r²SCAN run on HfZr3O8 (001) surface [Immm], 3.5 Å slab finished: work function = 5.8 eV
PBE run on NaCl-type scandium phosphide (001) surface, 10.6 Å slab finished: N(E) within ~0.2 eV of EF = 0.134 states/eV per atom